Simulation summary

wurtzite AlN (P63mc, No. 186), complex formed by Al-site Li and Al-site Ti, charge 0, spin 1/2, about Cs symmetry, nucleus: Al with 4 N at 1.87 to 1.91 Å, 1.89 Å from the atom with the most spin, mean of 2 alike by DD-PBE0 on HSE06 geometries → e²qQ/h of ²⁷Al 5.39 MHz, Voronoi spin population of the atom -0.003 electrons
α-Al2O3 (R-3c), Ca on Al's site next to Ga on Al's site, charge 0, spin 1/2, about C1 symmetry, nucleus: Al with 6 O at 1.84 to 1.95 Å, 1.95 Å from the atom with the most spin by PBEsol on HSE06 geometries → e²qQ/h of ²⁷Al 3.28 MHz, Voronoi spin population of the atom 0.003 electrons